DFT results

KNaSb<sub>2</sub>O<sub>6</sub> (R-3, rhombohedral) was studied in r²SCAN, where its bulk modulus K equals 88 GPa.

MgCd<sub>7</sub>Te<sub>8</sub> (F-43m, cubic) was studied in r²SCAN+rVV10, where its E<sub>f</sub> equals -0.6 eV/atom.